First-principles data

We ran PBEsol on HSE06 geometries on the Al$_\text{Si}$-S$_\text{Si}$ associate in diamond cubic silicon (charge 0, spin 1/2, about Cs symmetry, nucleus: Si with 4 Si at 2.35 to 2.36 Å, 5.77 Å from the atom with the most spin, mean of 2 alike) and found that its net unpaired spin inside the atomic Voronoi polyhedron is 0.015 electrons. We ran r2SCAN on HSE06 geometries on the B$_\text{Si}$-Va$_\text{C}$ associate in 4H-silicon carbide (4H polytype, charge 0, spin 1/2, on the hexagonal site of C and the quasi-cubic site of Si, about Cs symmetry, nucleus: Si with 4 C at 1.88 Å, 3.04 Å from the atom with the most spin, mean of 2 alike) and found that its net unpaired spin inside the atomic Voronoi polyhedron is 0.018 electrons.